DFT results

monoclinic Rb₄AuHCl₂ (P2/m)
functional: DFT-PBEsol
remark: without LO-TO splitting
highest optical phonon frequency at Γ: 423 cm-1

orthorhombic WSO₂ (Cmmm)
functional: PET-MAD-S 1.6 (machine-learned potential)
V/N: 18.2 Å³/atom

tetragonal Pt₂AuZn₃ (P4/mmm), at 1.5 GPa
functional: DFT (r2SCAN)
volumetric change: -0.870 %

monoclinic Zn₂Sn₂Bi₃As (C2)
functional: LAK
computed E_gap: 0.00 eV

trigonal Mg₂CdZn₃Te₆ (P3m1)
functional: DFT (LDA)
V/N: 30.3 Å³/atom

infinite-layer LaNiO₂, -0.8% biaxial strain in the (001) plane
functional: LDA+U
remark: doubtful; without LO-TO splitting
highest optical phonon frequency at Γ: 597 cm-1

rhombohedral KGdTe₂ (R3̄m), +1.6% uniaxial strain along [0001]
functional: PET-OMat-S (machine-learned potential)
strain energy Es: 0.855 meV atom⁻¹
uniaxial stress σ (positive in tension): 0.457 GPa

monoclinic Be₂Hg₄TeSe₅ (Cm)
functional: hybrid DFT (HSE06)
unit-cell parameter a: 7.229 Å
length of lattice vector b: 12.36 Å
cell parameter along the c axis: 6.828 Å
mass density: 7.312 g/cm^3
average nearest-neighbor distance ⟨dNN⟩: 2.393 Å
β (conventional cell): 90.61 degrees

monoclinic Cu₂CdSiSSe₃ (Cm), -1.6% uniaxial strain along [100]
functional: PET-MAD-S 1.6+D3(BJ) (machine-learned potential)
remark: without LO-TO splitting
highest optical phonon frequency at Γ: 459 cm-1

tetragonal Sc₂PN (P4/mmm)
functional: DFT (r2SCAN)
mass density: 3.674 g/cm^3
average nearest-neighbor distance ⟨dNN⟩: 2.471 Å
N–neighbour distance averaged over the 6 closest atoms: 2.479 Å
P–neighbour distance averaged over the 6 closest atoms: 2.479 Å

B2 ruthenium aluminide, -1.5% uniaxial strain along [111]
functional: PBEsol+DMFT
largest paramagnetic-state d-shell local moment at long times: 0.128 Bohr magnetons
largest equal-time local magnetic moment of any d shell: 1.406 Bohr magnetons
quasiparticle mass enhancement 1/Z: 1.201

trigonal B₃AlP₂Sb₂ (P3m1)
functional: r²SCAN+SOC
formation energy from the elements: 0.04 eV per atom

orthorhombic SrCdCu₄O₆ (Pmm2), +2.4% biaxial strain in the (001) plane
functional: DFT (r2SCAN)
V/N: 12.8 Å³/atom

orthorhombic ordered Rb₀.₇₅K₀.₂₅I (Cmmm)
functional: PET-MAD-S 1.6 (machine-learned potential)
formation energy from the elements: -1.85 eV per atom

triclinic Ag₄Zn₂Si₂Se₇S (P1)
functional: DFT (r2SCAN)
formation energy from the elements: -0.49 eV per atom

trigonal Pt₃SSe₂Te₃ (P3m1), +2% uniaxial strain along [1-100]
functional: rVV10
strain energy Es: 2.854 meV atom⁻¹
uniaxial stress σ (positive in tension): 1.969 GPa

ScZrAuZn (P4mm)
functional: hybrid DFT (HSE06)
remark: doubtful: it includes the strain energy of another functional's geometry
formation energy from the elements: -0.48 eV per atom

tetragonal LuNiSiN (P4/nmm)
functional: DFT-PBEsol
elastic constant C33: 345.1 GPa
elastic constant C44: 102.2 GPa
νH: 0.301
isotropic aggregate VP: 5.530 km/s
vt (polycrystal): 2.951 km/s
Debye temperature (elastic): 419.8 K

tetragonal AgZn₂AlS₄ (I4̄2m)
functional: LMBJ
electron band mass: 0.28 m₀

tetragonal HfAlC₂ (P4/mmm)
functional: HISS
V/N: 11.4 Å³/atom

orthorhombic LiInSSe (I2₁2₁2₁), -1.5% uniaxial strain along [100]
functional: LMBJ
computed E_gap: 3.02 eV

monoclinic Mo₂S₂SeTe (Cm), +1% biaxial strain in the (100) plane
functional: HSE06+D3(BJ)
remark: without LO-TO splitting
highest optical phonon frequency at Γ: 456 cm-1

cubic V₃W₅ (Im3̄m), +1.5% biaxial strain in the (110) plane, other dimensions held
functional: PET-OMat-S (machine-learned potential)
remark: without LO-TO splitting
highest optical phonon frequency at Γ: 278 cm-1

trigonal BAl₃N₂P₂ (P3m1)
functional: r²SCAN+SOC
formation energy from the elements: -0.39 eV per atom